Computed values

Formula, System, Functional, Remark, Result
substitutional Ru on the Cu site at the coincidence-site interface of Al-terminated θ-CuAl2(001) and Ta-terminated WC-structured TaN(0001), "solute coverage 1 atom per 1.08 nm², 3:15 coincidence cell, 15° rotation, TaN strained 0.1% and -3.7%", DFT-PBEsol, "not checked against measurements; an idealized interface, with no sites tried inside the TaN", min E_seg vs. substitutional solute in bulk CuAl2 (E_seg < 0: segregation favored) -0.53 eV
Zn substituting for Cu at the (112)[1-10] symmetric tilt grain boundary in θ-CuAl2, "substituting for Cu 1.5 Å from the boundary plane, one solute atom per 0.83 nm²", DFT (r2SCAN), not checked against measurements, E_seg relative to a substitutional site in bulk CuAl2 (negative if bound) 0.03 eV
Mn substituting for Al at the coincidence interface of Al-terminated θ-CuAl2(001) with Ti(0001), "on the most compressed Al site, 1 solute/1.08 nm², 3:15 surface cells, twisted by 15°, Ti strained by 0.1% and -3.6% in plane", DFT (r2SCAN), "not checked against measurements; an idealized interface, with no sites tried inside the Ti; the partner has distorted; the host has moments that may be an artifact; the interface was relaxed in a higher electronic state", E_seg relative to a substitutional site in bulk CuAl2 (negative if bound) 0.18 eV
Ag in place of Cu at the θ-CuAl2(001) (Al-terminated)/TiN(001) coincidence interface, "solute coverage 1 atom per 0.72 nm², 1:4 coincidence cell, 0° rotation, TiN strained 0.3% and 0.3%", RPBE, "not checked against measurements; an idealized interface, with no sites tried inside the TiN", min E_seg vs. substitutional solute in bulk CuAl2 (E_seg < 0: segregation favored) -0.20 eV
Mg substituting for Cu at the coincidence interface of Al-terminated θ-CuAl2(001) with two sheets of graphene, "one solute atom per 1.08 nm², matched at 3:20 surface cells, rotated by 15°, graphene strained by 3.5% and -0.4%", rev-vdW-DF2, "not checked against measurements; an idealized interface, with no sites tried inside the graphene; the solute relaxes over 1 Å off that site", min E_seg vs. substitutional solute in bulk CuAl2 (E_seg < 0: segregation favored) -0.27 eV